Computed values

Compound & System & Theory & Remark & Segregation energy ΔE_seg from a bulk Ru substitutional site (negative if bound) [eV] \\
\hline
Zr at the (11-21)[1-100] symmetric tilt grain boundary of hcp Ru & substituting for Ru 0.7 Å from the boundary plane, one solute atom per 0.84 nm² & r²SCAN & this method missed its lab check & -0.49 \\
In segregant at the Ti-terminated Ru(0001)/TiN(111) coincidence interface & substituting on the most compressed Ru site, one solute atom per 1.01 nm², matched at 16:13 surface cells, rotated by 13.9°, TiN strained by 0.3% and 0.3% & r²SCAN & not checked against measurements; an idealized interface, with no sites tried inside the TiN & -0.11 \\
Zn at the coincidence boundary between Ru (0001) and hexagonal wurtzite AlN (000-1) terminated by N & substituting on the most open Ru site, one solute atom per 0.76 nm², matched at 4:3 surface cells, rotated by 30°, AlN strained by 0.5% and 0.5% & r²SCAN & not checked against measurements; an idealized interface, with no sites tried inside the AlN & -0.82 \\